Simulation summary

crystal; functional; remark; result
single adatom of Al at a step of type A (square microfacet) on Zr(0001); RPBE; "the same calculation in r2SCAN+rVV10 missed its lab check on barriers; the slab's magnetism may be an artefact"; "hopping activation energy along the base of the step 0.466 eV; excess energy of the hop-down transition state over the terrace-hop transition state 0.918 eV; Ehrlich–Schwoebel barrier for exchange (step-descent saddle energy minus terrace saddle energy) -0.002 eV"
single Sn atom adsorbed at a close-packed step of Ta(110); r²SCAN+rVV10; "this method missed its lab check on barriers; the slab's magnetism may be an artefact"; hopping activation energy along the base of the step 0.406 eV
a single Ir adatom at a close-packed step of V(110); r²SCAN+rVV10; "this method missed its lab check on barriers; the program warned about an electronic state"; hopping activation energy along the base of the step 0.534 eV
single Hf atom adsorbed at a close-packed step of Ag(100); RPBE; "the same calculation in r2SCAN+rVV10 missed its lab check on barriers; the adatom is metastable, as it's lower once it enters or rearranges the surface; it may sink or react before it hops"; "hopping activation energy along the base of the step 0.445 eV; descent saddle-point energy for the hop mechanism, relative to the upper-edge adsorption site 1.052 eV; step-edge exchange barrier for downward transport, referenced to the adatom at the upper edge 0.096 eV"
single Mo atom adsorbed at a close-packed step of Au(100); RPBE; "the same calculation in r2SCAN+rVV10 missed its lab check on barriers; the adatom is metastable, as it's lower once it enters or rearranges the surface"; hopping activation energy along the base of the step 0.440 eV